At the r2SCAN+U level, a (100)-oriented Ga4V2O9 surface in C2/m (on: cation) shows an E_ads(H2O) on a metal or metalloid ion of -0.83 eV, an E_ads(NH3) on a metal or metalloid ion of -1.11 eV and a ΔΔE_ads(H2O − NH3) at a metal/metalloid ion site of 0.28 eV. At the an optimally tuned hybrid (PBE-based, with a spin-orbit correction) level, BiScSe3 in P21/m shows an offset of the lowest direct gap above the band gap, calculated with the optimally tuned hybrid of 0.33 eV. At the r2SCAN meta-GGA level, FeRh3O8 in Immm shows an enthalpy of formation of -1.05 eV atom⁻¹. According to r2SCAN meta-GGA, the (01-12) surface of ilmenite-type MgSnO3 in R-3 (on: anion) has a H adsorption energy at an anion site of -0.51 eV. According to r2SCAN meta-GGA, a (100)-oriented Hf4RuCu surface in F-43m has a surface energy per unit area of 2.11 J m-2. According to r2SCAN meta-GGA, a (111)-oriented Cu3GaS4 surface in I-42m has a surface energy per unit area of 0.63 J m-2. According to r2SCAN+rVV10, MgCd8Zn23Te32 in P-42m has a crystallographic density Dx of 5.67 g/cm³, a decomposition energy (negative if stable) of 12 meV per atom and a cohesive energy Ec of 2.58 eV atom⁻¹. At the r2SCAN+rVV10 level, a (100)-oriented Bi2In4Se9 surface in P21/m shows a surface energy per unit area of 0.41 J m-2. At the r2SCAN+rVV10 level, K2PdF4 in C2/m shows a crystallographic density Dx of 3.72 g/cm³, a decomposition energy (negative if stable) of -24 meV per atom and a cohesive energy Ec of 3.81 eV atom⁻¹. According to r2SCAN+U, the (-111) surface of Mn16Si15O45(CO3) in P1 has a surface energy per unit area of 0.87 J m-2. According to r2SCAN meta-GGA, AcGaN in R-3m has an enthalpy of formation of -1.05 eV atom⁻¹. At the HSEsol level, Ca7MnSn4Se16 in C2/m (remark: the magnetic order is undecided) shows a magnetic moment per atom of 0.18 μB per atom. At the r2SCAN meta-GGA level, the point defect F_i in InIr2O6 in P21/m (remark: may include the filling of a band) shows a F binding energy (one added atom) of -0.56 eV. According to r2SCAN meta-GGA, FeGaO4 in P21/c has a magnetic moment per atom of 0.00 μB per atom. At the r2SCAN+U level, Y16Mo15O48Se in P-1 shows a largest local moment of 1.69 μB, a volume magnetization μ0M of 0.02 T and an energy of the lowest non-ferromagnetic order relative to the ferromagnetic state of -48 meV per magnetic atom. According to r2SCAN meta-GGA, the (0001) surface of YPtAs in P63/mmc has a surface energy per unit area of 1.42 J m-2.